Crystal, Space group, System, Functional, Average nearest-neighbor outward relaxation at the defect site [Å], Largest displacement of a host atom [Å]
Ge3Si2Sn, P1, "neutral Si_Ge (site 1 of 6), supercell of 24 atoms", GGA-PBEsol, -0.035, 0.040
AsGaInP, C222, "neutral In_Ga, (110) biaxial strain ε = -2.4% (indexed on the ordered crystal's axes), 32 atoms per cell", GGA-PBE, 0.130, 0.140
GeSiSn, P3m1, "neutral Si_Sn (next to 1 Ge and 3 Si), supercell of 24 atoms", GGA-PBEsol, -0.158, 0.175
I4SSb4Se3, Pm, "neutral Se_I (site 3 of 4), supercell of 24 atoms", PBE+D3(BJ), -0.237, 0.240